Calculated properties

r²SCAN+rVV10 predicts that GdLiNa2Br6 (R3) (remark: the crystal is unstable) has an upper limit of the electrochemical stability window vs. Na of 3.49 V, a reduction limit V_red (vs. Na) of 1.53 V and a voltage window width ΔV (vs. Na) of 1.95 V.